Computed values

Formula	Space group	System	Functional	Remark	Surface formation energy [J m⁻²]
BaRh2B2H	I4/mmm	(001) surface, another cut	DFT-r2SCAN	perhaps lowered by a distortion	0.54
tetragonal PrFeSi$_3$(112) slab	I4mm	-	DFT-r2SCAN	-	1.20
cubic La$_3$Sb(100) slab	Pm$\bar{3}$m	-	DFT-PBE	-	0.73
Na2CoIrS4	C2/m	(30-1) surface, no spin	r2SCAN+rVV10	-	0.88
half-Heusler LaPtBi	F-43m	(210) surface	DFT-PBE	-	0.85
CsNaPd4P4	Amm2	(100) surface, another cut	DFT-r2SCAN	-	0.45
B2 YIn(111) slab	-	-	DFT-PBE	-	0.98
DyCoSi	Pnma	(201) surface	DFT-r2SCAN	-	1.60
ThAl2	P6/mmm	(11-20) surface	DFT-PBE	-	1.43
tetragonal YAgSn$_2$(100) slab	P4/mmm	-	DFT-r2SCAN	-	0.75
hexagonal AuPb$_2$(0001) slab	P6$_3$mc	-	r2SCAN+rVV10	-	0.53
Ir2AlSi	I4/mmm	(001) surface	DFT-r2SCAN	-	1.55